| Formula | System | Theory | Remark | Result |
|---|---|---|---|---|
| bare monoclinic HfO2(001) | C atom (in C6H16NSi; bonded to 3 H and C; one of 4 alike) of reacted SiH3(NiPr2) (split into C6H16NSi (on Hf and O) and H (on Hf)), coverage 0.95 per nm² | PBEsol ΔSCF on r2SCAN+rVV10 geometries | not checked against measurements; the surface is metastable, as it has a lower form; other products may be lower | C 1s BE shift (reference: C attached to C and 3 H in SiH₃(NiPr₂) vapor) -0.06 eV |
| α-cristobalite SiO2(101) with 4.9 single silanols per nm² | C atom (bonded to 3 C and Y; one of 3 alike) of intact adsorbed Y(EtCp)3, coverage 0.61 per nm² | PBEsol ΔSCF on r2SCAN+rVV10 geometries | not checked against measurements | core-level C 1s binding-energy shift (relative to C bonded to 3 C and Y in gaseous Y(EtCp)3) -0.53 eV |
| hydroxyl-terminated wurtzite ZnO(0001) with bridging OH at a surface density of 5.6 nm⁻² | C atom (in C4H10Al; bonded to 3 H and C; 4.0 Å above the adsorbate-free surface's top heavy atom) of reacted AlEt3 (split into C4H10Al (on O) and C2H5 (on Zn)), coverage = 0.92/nm2 | PBEsol ΔSCF on r2SCAN+rVV10 geometries | not checked against measurements; the slab has an unscreened polarization field; other products may be lower | ΔBE(C 1s) vs. C bonded to 3 H and C in AlEt3(g) -2.34 eV |
| pristine α-Al₂O₃(11̄02) | C atom (in C2H5S; bonded to 3 H and C) of reacted EtSH (split into C2H5S (on Al) and H (on O)), coverage = 0.82/nm2 | r2SCAN ΔSCF on r2SCAN+rVV10 geometries | not checked against measurements; other products may be lower | C 1s core-level shift vs. C bonded to 3 H and C in gaseous EtSH -0.90 eV; initial-state part of the C 1s shift (relative to C bonded to 3 H and C in gaseous EtSH) 0.39 eV; final-state (screening) part of the C 1s shift (relative to C bonded to 3 H and C in gaseous EtSH) -1.29 eV |
| H-covered Ru(0001) (θ = 1 ML, fcc sites) | C atom (in C12H31MoN4, which has no bond to the surface; bonded to 3 H and C; one of 6 alike) of reacted Mo(NtBu)2(NMe2)2 (turned into C12H31MoN4 (with H from the slab, with no bond to the surface)), coverage = 0.63/nm2 | PBEsol ΔSCF on r2SCAN+rVV10 geometries | not checked against measurements; other products may be lower; the hole is probably overscreened in this small cell; a charge-transfer final state, so the main line may lie higher | core-level C 1s binding-energy shift (relative to C bonded to 3 H and C in gaseous Mo(NtBu)2(NMe2)2, after adding the adsorbate-free surface's work function) 0.95 eV |
| clean Cu(111) surface | C atom (in C5H4; bonded to 2 C, and to 2 Cu of the surface) of the adsorbed product of the step C5H5* → C5H4* + H* (earlier: Cp is adsorbed alone), coverage = 1.14/nm2 | PBEsol ΔSCF on r2SCAN+rVV10 geometries | not checked against measurements; the product may have lower forms | core-level C 1s binding-energy shift (relative to C bonded to H and 2 C in gaseous CpH, C-C 1.35 to 1.46 Å, after adding the adsorbate-free surface's work function) -2.15 eV |
| hydroxylated m-ZrO₂(1̄11) at a bridging OH coverage of 4.5 nm⁻² | C atom (in C4H12N2Zr; bonded to 3 H and N; one of 4 alike) of the adsorbed product of the step O-H* + O-Zr(NMe2)3* → (O)2Zr(NMe2)2* + HNMe2 (earlier: Zr(NMe2)4 binds at O-H and loses NMe2 as HNMe2), coverage = 0.75/nm2 | PBEsol ΔSCF on r2SCAN+rVV10 geometries | not checked against measurements; the product may have lower forms | C 1s core-level shift (CLS) vs. gas-phase Zr(NMe2)4 C bonded to 3 H and N, mean of 8 alike atoms -0.78 eV |
| clean Mo(110) surface | C atom (bonded to H, 2 C and Ru; one of 5 alike) of intact adsorbed RuCp2, coverage = 0.89/nm2 | r2SCAN ΔSCF on r2SCAN+rVV10 geometries | not checked against measurements; partly dissociated, with a bond stretched by over 18% | C 1s CLS (reference: C bonded to H, 2 C and Ru in RuCp2 gas, adsorbate-free surface WF added) -0.76 eV; initial-state part of the C 1s shift (relative to C bonded to H, 2 C and Ru in gaseous RuCp2, after adding the adsorbate-free surface's work function) 1.54 eV; final-state (screening) part of the C 1s shift (relative to C bonded to H, 2 C and Ru in gaseous RuCp2, after adding the adsorbate-free surface's work function) -2.30 eV |